DFT results

When monoclinic TiTa5Ru6 [P2/m, #10] is calculated with DFT-r2SCAN, the shortest bond length from Ru to its first coordination sphere is 2.583 Å and the maximum distance from Ru to its first-shell neighbors is 3.076 Å.
We ran SevenNet-0 (machine-learned potential) on L12 Ni3Ge [Pm-3m] and found that its lowest Γ-point phonon frequency excluding acoustic modes (imaginary reported as negative) is 130.3 cm^-1.